Simulation summary

## clean (0001) surface of cobalt, surface Co atom (bonded to H and 9 Co; level with the adsorbate-free surface's top heavy atom; one of 6 alike) beside the adsorbed product of the step SiH2* → SiH* + H* (earlier: SiH4 dissociates at its bond to H, then the fragment gives H to the face), adsorbed at an areal density of 1.19/nm²
PBEsol ΔSCF on r2SCAN+rVV10 geometries results
remark: its lab check passed, but had no case like this; the product may have lower forms; about the mean of a spin-split line
Co 2p3/2 CLS relative to the substrate component: -0.16 eV

## Si-terminated bare CoSi2(111) surface (outermost trilayer Si-Co-Si), Co atom (bonded to 4 C and Co) of intact adsorbed Co2(CO)8, adsorbed at an areal density of 0.91/nm²
PBEsol ΔSCF on r2SCAN+rVV10 geometries results
remark: its lab check passed, but had no case like this; at best metastable, as a reacted form is lower; a charge-transfer final state, so the main line may lie higher; less sure for a transition metal in a compound
Co 2p3/2 CLS relative to the substrate component: 1.84 eV